Calculations on Cu4SrSb2 [R-3m, No. 166] (at the lattice parameters of SrCu4As2) with PBEsol yield a DOS within ~0.2 eV of EF of 0.310 states/eV per atom. With PET-MAD-S 1.6 (machine-learned potential), we obtain for CaYPt2 [P4/mmm] a volume of 21.2 Å³/atom. With LDA, we obtain for Pb3SnSe2S2 [C2/m] an incompressibility of 62 GPa. With rVV10, we obtain for NbTlOBr4 [C2, No. 5] (under +5.4% shear between [010] and [100]) a lowest ω_opt(Γ) (< 0 if imaginary) of 28.31 cm^-1. With LDA, we obtain for PdSrSb [P-6m2, No. 187] (+1% axial strain in the [1-100] direction) a volume of 25.5 Å³/atom. With r2SCAN, we obtain for Cu3Ni2 [C2/m] (on the lattice of Mo3Ni2) a DOS within ~0.2 eV of EF of 0.996 states/eV per atom. With BLYP, we obtain for CrFe2Ir9 [P-3m1] a calculated energy gap of 0.00 eV. Calculations on HfSSe [P63mc] with r2SCAN+rVV10 yield a calculated minimum direct energy gap of 1.910 eV.